We ran PBEsol ΔSCF on r²SCAN+rVV10 geometries on a C atom (in C12H33HfN4; bonded to 3 H and C; one of 4 alike) of reacted Hf(NEtMe)4 (turned into C12H33HfN4 (with H from the slab, on O)) on hydroxylated (111) surface of bixbyite-type In₂O₃ with a bridging OH coverage of 3.4 nm⁻² (adsorbed at a surface density of 0.56 × 10¹⁴ per cm²) (remark: its lab check passed, but had no case like this; other products may be lower) and found that its C 1s binding energy (referenced to the vacuum level of the adsorbate-free surface, calibrated to one measured line) is 289.39 eV.
When the first transition state (TS1) for breaking the Si-N bond of the Si3N4 model cluster Si(NH₂)₃-NH₂ with H₃PO₄ in water (2 further explicit waters, etchant at 1 mol/L, associative path; at this point: Si-O forms and H transfer) is calculated with B3LYP-D4/C-PCM, the Si(central)–N(leaving) bond length is 1.873 Å, the imag. freq. (abs. value) is 37 cm⁻¹, the Si···O distance for the bond being formed is 2.820 Å and the angle between the forming bond and the leaving-group bond is 168 deg.
We ran PBE0-D3(BJ)//ωB97X-D3(BJ) on an intermediate of the gas-phase protolysis HfI4 + (CH3)2NNH2 → Hf(CH3N(CH3)NH)I3 + HI (2S + 1 = 1, sole reacting bonds: old H-N, new Hf-N) (remark: not checked against measurements) and found that its ΔH_298 with respect to the isolated reactants is -13.3 kJ/mol.
We ran harmonic transition-state theory on optB88-vdW//rev-vdW-DF2 on the reaction SiH3N(CH3)2* → SiH2N(CH3)2* + H* on Co/Si-terminated CoSi(100) precovered with 13.7 Si per nm² (1.17 nm² cell) (remark: the same calculation in rev-vdW-DF2 missed its lab check on clean surfaces' barriers; may be too fast, as any rise to the separated fragments isn't counted) and found that its log₁₀ of the forward rate constant k_f (s⁻¹) at 200 °C is 3.8, its log₁₀ of the forward rate constant k_f (s⁻¹) at 300 °C is 5.3, its log₁₀ of the forward rate constant k_f (s⁻¹) at 400 °C is 6.3 and its common logarithm of the reaction probability per molecule striking the surface from the gas at 300 °C is -4.5.
We ran r²SCAN+rVV10//rev-vdW-DF2 on the reaction MoH2(EtCp)2* + O* → MoH2(cyclo[C(CH2CH2)CHCHCHCH])(EtCp)* + OH* on Mo(110) precovered with 9.1 O per nm² (in-plane cell area 1.75 nm²) (remark: the same calculation in rev-vdW-DF2 missed its lab check on clean surfaces' barriers; the clean surface's cell may differ in width) and found that its ΔΔE_TS (covered − clean, each vs. gas phase) is 1.93 eV.
When vanadium (V, which isn't a vacancy) on Al's site in rhombohedral LaAlO3 in R-3c (in its lowest form at each charge) is calculated with HSE (remark: rough, as the host's stress is far from linear; not checked against measurements), the Ω_rel for q = +1 with E_F at the valence-band maximum is 3.3 Å^3 and the charge-state +1 relaxation volume, Fermi level pinned to the conduction band edge is 1.8 Å^3.
We ran HSE on Hf_Al–Hᵢ in alpha-aluminium oxide in #167 (total magnetic moment 0 μB for q = 0 and 1 μB for q = -1) (remark: such values missed their lab check) and found that its emission FWHM at 0 K for hole capture in charge state -1 is 0.73 eV.
When In on Zn's site next to a vacancy of Zn in zinc-blende ZnSe in F-43m (charge -1) is calculated with r²SCAN (remark: such values missed their lab check, which had only other elements), the initial-state Se 3d core-level binding energy shift relative to the pristine crystal for an atom 1.4 Å from the defect center is -0.52 eV, the initial-state Se 3d core-level binding-energy shift relative to the perfect crystal, averaged over 2 atoms 3.0 Å from the defect center is -1.06 eV, the initial-state Se 3d core-level binding-energy shift relative to the perfect crystal, averaged over 2 atoms 3.3 Å from the defect center is 0.00 eV, the initial-state Zn 2p core-level binding-energy shift relative to the perfect crystal, averaged over 2 atoms 3.4 Å from the defect center is -0.36 eV, the initial-state Se 3d core-level binding energy shift relative to the pristine crystal for an atom 4.0 Å from the defect center is -1.11 eV and the initial-state Zn 2p core-level binding-energy shift relative to the perfect crystal, averaged over 2 atoms 4.4 Å from the defect center is -0.52 eV.
We ran LAK ΔSCF on r²SCAN geometries on an O atom (of a hydroxyl; neighbours Ga at 1.96 Å (which has 5 O), Ga at 1.99 Å (5 O); H at 0.988 Å; 0.99 Å from the defect) at interstitial H (charge -1; as a hydroxyl; nearest metals Ga at 2.4 Å, Ga at 2.6 Å, Ga at 2.6 Å, Ga at 2.7 Å and Ga at 2.8 Å) in amorphous Ga2O3 (remark: a learned potential made the glass; metals trap two of the electrons; includes a lasting rearrangement of the glass; without the cell's charged background, about 0.2 eV higher per unit of positive charge) and found that its O 1s BE shift vs. mean O BE of the defect-free film is 0.23 eV.
We ran HISS on V_O near the a-Y₂O₃/a-SiO₂ interface (depth 2.7 Å from interface 1 into amorphous Y₂O₃, site bonded to 4 Y, E_F at VBM(a-Y₂O₃), relative to gas-phase O₂ molecules) (remark: one site in one model; not checked against measurements) and found that its E^f (q = 0) is 6.66 eV and its E^f (q = -1) is 11.65 eV.
When an O atom (bonded to 3 In; 2.74 Å from the defect) at an O vacancy (charge +2; the missing O was bonded to 4 In; nearest metals In at 2.1 Å, In at 2.4 Å, In at 2.4 Å, In at 2.7 Å and In at 3.6 Å) in amorphous In-Ga-Zn-O (In:Ga:Zn = 10:1:1) is calculated with LAK on r²SCAN geometries (remark: such values missed their lab check; a learned potential made the glass), the C_Q(¹⁷O) is 3.68 MHz.
We ran r²SCAN+rVV10 on a C atom (bonded to 2 H and 2 C) of intact adsorbed EtCOOH on clean m-HfO₂(-111) (adsorbed at a surface density of 0.76 × 10¹⁴ per cm²) (remark: at best metastable, as a reacted form is lower; a bond of the surface opens) and found that its internuclear distance of the carbon-hydrogen bond is 1.09 Å, its d_min(C–C) is 1.51 Å, its upper end of the C–C bond-length range is 1.52 Å and its vertical distance above the highest heavy atom of the adsorbate-free surface is 2.4 Å.
When the aqueous reaction SiF3(SiF3) + H2O2 → SiF3(OSiF3) + H2O (undissociated molecules at 1 mol/L in pure water, no explicit solvent) is calculated with ωB97M-V/SMD//B3LYP-D4 (remark: checked against only a few measurements), the free energy of reaction ΔG_r (T = 25 °C) is -582.6 kJ/mol and the ΔE_rxn (electronic) is -598.9 kJ/mol.
When B_Al–Nᵢ in wurtzite aluminum nitride in #186 (charge -1, Cs symmetry, local vibrational mode: the 3rd highest of 3, in a phonon gap) is calculated with r²SCAN (remark: its lab check passed, but had no case like this), the wave number within the harmonic approximation is 598 cm⁻¹ and the harmonic LVM frequency (defect nitrogen as ¹⁵N instead of ¹⁴N) is 596 cm⁻¹.
When the reactant complex of the gas-phase oxidative addition Ir(MeCp) + HBr → IrH(MeCp)Br (triplet) is calculated with ωB97X-D3(BJ), the relative entropy at 298 K and 1 bar (vs. separated reactants) is -136.0 J/(mol K), the Hirshfeld charge of the first reactant fragment is -0.21 e and the net spin population (α − β) on the first reactant moiety is 1.91.
We ran RPBE//rev-vdW-DF2 on CH₃O adsorbed on Al/Cu-terminated θ-CuAl₂(101) (remark: the same calculation in rev-vdW-DF2 missed its lab check) and found that its formation energy relative to CH₄(g), H₂O(g) and H₂(g) is 0.48 eV.
We ran r²SCAN on La_Ga in luzonite Ga₃AlAs₄ in #215 (alloy with an ordered atomic arrangement) and found that its nearest-neighbour La–As distance, charge state 0 is 2.83 Å and its displacement of La from the lattice site in charge state 0 is 0.40 Å.
When the gas-phase dissociation SiI(NMe2)⁺ → SiI + NMe2⁺ (rearranged) is calculated with ωB97M-V//ωB97X-D3(BJ) (remark: not checked against measurements), the reaction energy for dissociation at 0 K is 1.42 eV.
When a parallel bilayer of GaSe in AbbA BccB stacking (at +4% biaxial strain, sites lettered from the bottom, anions in capitals) is calculated with HSE06 on r²SCAN+rVV10 geometries (remark: not checked against measurements), the valence band edge vs. the vacuum level above the top surface (at 0.15 of the way along Γ→K) is -5.838 eV, the share of the VBM partial charge density in layer 1 from the bottom is 50 %, the share of the VBM partial charge density in layer 2 from the bottom is 50 %, the CBM energy at the Γ point referenced to the top-surface vacuum level is -4.317 eV, the CBM weight on layer 1 from the bottom is 49 % and the CBM weight on layer 2 from the bottom is 51 %.
We ran LAK on r²SCAN geometries on wurtzite CdS (P63mc) with Al on 2.78% of the Cd sites (5.5×10²⁰ cm⁻³) (periodic array of neutral dopants, at the undoped r2SCAN+rVV10 lattice, no spin-orbit coupling) (remark: the same calculation in HSE06 missed its lab check) and found that its m*_opt ∥ c (undoped host, rigid bands, same n) is 0.364 m₀ and its optical effective mass perpendicular to the c axis (undoped host, rigid bands, same electron concentration) is 0.393 m₀.
We ran r²SCAN on an O atom (bonded to 1 In and 2 Ga at 1.86 to 2.08 Å) in amorphous In-Ga-Zn oxide (In:Ga:Zn = 3:1:1) (defect-free, quenched sample 8) (remark: such values missed their lab check; a learned potential made the glass) and found that its C_Q(¹⁷O) is 6.10 MHz and its EFG asymmetry parameter η is 0.30.
When a C atom (in a molecule with no bond to the surface; bonded to 3 H and C; 2.2 Å above the adsorbate-free surface's top heavy atom) of intact adsorbed Hf(MeCp)2Me(OMe) on silylated SiO₂ (α-cristobalite, (101) face) with 2.4 –OSi(CH₃)₃ and 2.4 residual OH per nm² (adsorbed at a surface density of 0.61 × 10¹⁴ per cm²) is calculated with PBEsol ΔSCF on r²SCAN+rVV10 geometries (remark: its lab check passed, but had no case like this; one of several forms of this termination), the C 1s binding energy (referenced to the vacuum level of the adsorbate-free surface, calibrated to one measured line) is 289.64 eV.
When an ordered monolayer of the sulfonic acid C6H6O3S (R-SO3H → RSO3* + H*, R = phenyl, H* on a surface anion) on bare tetragonal SrTiO3(001), SrO-ended (3.3 molecules per nm², 1 per cell) is calculated with optB88-vdW on rev-vdW-DF2 geometries (remark: not checked against measurements), the SAM formation energy per molecule vs the unfunctionalized surface and gas-phase precursor (negative if exothermic) is -3.39 eV.
When a bilayer of HfSSe (S-Hf-Se from the bottom) in AbC BcA stacking (site order: bottom to top, uppercase = anion) is calculated with rev-vdW-DF2 with spin-orbit coupling (remark: not checked against measurements), the zone-center VBM energy with the top-side vacuum level set to zero is -5.754 eV, the share of the VBM partial charge density in layer 1 from the bottom is 28 %, the share of the VBM partial charge density in layer 2 from the bottom is 72 %, the CBM energy at the M point referenced to the top-surface vacuum level is -5.327 eV, the CBM weight on layer 1 from the bottom is 56 % and the CBM weight on layer 2 from the bottom is 44 %.
We ran r²SCAN on the nearest metal to an H on metal at interstitial H (charge -1) in amorphous InGaZnO₄ (a-InGaZnO₄) (remark: such values missed their lab check, which had only other elements; a learned potential made the glass; some sites include a lasting rearrangement of the glass; most sites probably have a lower form) and found that its average absolute ¹¹⁵In quadrupole coupling constant C_Q over 17 sites occupied by In is 229 MHz, its min abs(C_Q) for ¹¹⁵In over 17 sites where that atom is In is 112 MHz, its magnitude of the ¹¹⁵In NQCC C_Q, highest of 17 In-occupied sites is 420 MHz, its variability (1 SD) in the magnitude of the ¹¹⁵In QCC (C_Q) across 17 In-occupied sites is 88 MHz and its mean ¹¹⁵In abs(C_Q), 9 sites bonded to 4 O and 1 H is 256 MHz.
We ran r²SCAN+rVV10 on one Ne atom in non-crystalline Y₂Si₂O₇ (at one cell's bottleneck, in a ring of 2 Y, 3 Si and 5 O atoms, centred 1.22 Å from the nearest atom of the undisturbed glass, closest contact Ne to O 2.34 Å) (remark: a learned potential made the glass; bonds of the glass change) and found that its jump length across the barrier is 2.7 Å, its maximum net host-atom displacement Δr_max for the jump is 1.3 Å, its hopping barrier for that one jump from its shallower minimum, using coarser settings is 0.06 eV and its migration energy E_m for that individual jump from its deeper side, computed with coarser settings is 1.53 eV.
When Ga_Hf–Ti_Hf in HfZrO₄ (HZO) in #7 (polar orthorhombic phase, Hf and Zr in alternate (001) planes, charge -1, atom: O with 1 Ti at 1.80 Å, 1 Zr at 2.19 Å and 1 Ga at 2.35 Å, 1.8 Å from the defect) is calculated with HSE06 ΔSCF on r²SCAN geometries (remark: such values missed their lab check), the O 1s binding energy shift with respect to the corresponding site in the pristine bulk is -0.31 eV and the O 1s core-level shift with respect to the site-averaged pristine bulk value is -0.55 eV.
When an ordered monolayer of the phosphonic acid C18H39O3P (R-PO(OH)2 → RPO3H* + ½ H2, R = octadecyl) on clean Al(111) (4.15 molecules/nm², 2 per cell) is calculated with optB88-vdW on rev-vdW-DF2 geometries (remark: not checked against measurements; noisy by about 0.05 eV), the substrate workfunction (WF) before SAM deposition is 4.21 eV.
When one phosphorus atom adsorbed on a 1T-phase SnS₂ monolayer is calculated with transition-state theory on rev-vdW-DF2 with r²SCAN+rVV10's prefactor (remark: the same calculation in r2SCAN+rVV10 missed its lab check on barriers), the single-path hopping rate in the most favorable direction at 25 °C is 15000 s⁻¹, the single-path hopping rate in the most favorable direction at 100 °C is 890000 s⁻¹, the single-path hopping rate in the most favorable direction at 250 °C is 9.5e+07 s⁻¹ and the single-path hopping rate in the most favorable direction at 400 °C is 1.3e+09 s⁻¹.
When ZrCl4 adsorbed on Ge(100)-(2×1), with one SH and one H on each dimer, and every SH on the same side of the row (coverage 0.78 per nm², intact) is calculated with HSE06-D3//r²SCAN+rVV10 (remark: not checked against measurements), the adsorption energy (negative if bound) is -1.13 eV.
We ran r²SCAN on r²SCAN+rVV10 geometries on a C atom (bonded to H and 2 C, and to Ta of the surface; one of 2 alike) of intact adsorbed HfCp(NMe2)3 on bare Ta(110) (coverage 0.81 per nm²) (remark: partly dissociated, with a bond stretched by over 18%) and found that its net Bader charge of the carbon atom in the ground state is -0.32 e, its net Bader charge of the core-ionized carbon atom, core-hole charge included is -1.24 e, its adsorbate Bader electron gain in the core-hole state (overstates charge transfer) is 0.84 and its difference between the highest and lowest initial-state C 1s shifts of like atoms is 0.12 eV.
We ran r²SCAN on r²SCAN+rVV10 geometries on an F atom (bonded to Ti of the surface; one of 2 alike) of reacted F2 (split into 2 × F (on Ti)) on hydroxylated (001) face of anatase-phase TiO₂ bearing 4.7 terminal OH groups per square nanometer (adsorbed at a surface density of 0.78 × 10¹⁴ per cm²) (remark: the real surface's full reconstruction is left out; other products may be lower) and found that its net Bader charge of the fluorine atom in the ground state is -0.61 e, its net Bader charge of the core-ionized fluorine atom, core-hole charge included is 0.05 e and its adsorbate Bader electron gain in the core-hole state (overstates charge transfer) is 0.33.